First-principles data

- orthorhombic LaMoN$_3$ (space group No. 33), start: r²SCAN: G0W0 from r2SCAN difference between the direct and fundamental band gaps (G0W0 from r2SCAN) 0.00 eV